Simulation summary

* tin sesquisulfide, chlorine atom occupying a sulfur lattice site (2-fold site) in a sheet, sublattice concentration 1/18: r2SCAN substitutional energy -0.53 eV
* PtCuTe₄ in P2/m, no. 10, silver atom occupying a copper lattice site, sublattice concentration 1/8: r²SCAN+rVV10 substitutional energy 0.14 eV
* Mg₂AuZn₃ in R3̄m, no. 166, copper atom occupying a magnesium lattice site, sublattice concentration 1/8: HSE06 (remark: doubtful: it includes the strain energy of another functional's geometry) substitutional energy 0.54 eV
* MgZr₄InC₂ in P6̄m2, no. 187, zinc atom occupying an indium lattice site, sublattice concentration 1/4: LDA (remark: doubtful: it includes the strain energy of another functional's geometry) substitutional energy 1.06 eV
* TaRhAl2 in P4/mmm, Ti substituting for Ta, 1 in 8: TPSS (remark: doubtful: it includes the strain energy of another functional's geometry) substitutional energy -0.45 eV
* TiCo4Au in F-43m, Ag substituting for Au, 1 in 4: PBEsol (remark: doubtful) substitutional energy 0.60 eV
* PbSn₃S₄ in Pm, no. 6, bromine atom occupying a sulfur lattice site (site 3 of 4), sublattice concentration 1/16: rVV10 substitutional energy 0.24 eV
* SrFe₂In₃ in Cmcm, no. 63, ruthenium atom occupying an iron lattice site, sublattice concentration 1/8: WC (remark: not the ground state; doubtful: it includes the strain energy of another functional's geometry) substitutional energy -0.48 eV